Simulation summary

| compound | system | method | remark | nuclear quadrupole coupling constant C_Q of ⁷¹Ga [MHz] |
|---|---|---|---|---|
| amorphous InGaZnO4 | Ga atom (bonded to 4 O at 1.81 to 1.85 Å), undefected host, quenched structure no. 7 | LAK on r2SCAN geometries | such values missed their lab check; a learned potential made the glass | -15.7 |